Calculated properties

formula & symmetry & theory & remark & mean distance from Co to its 4 nearest neighbours [Å] \\
\hline
Ca2AlCoO5 & P1 & DFT (r2SCAN) & not the ground state & 1.873 \\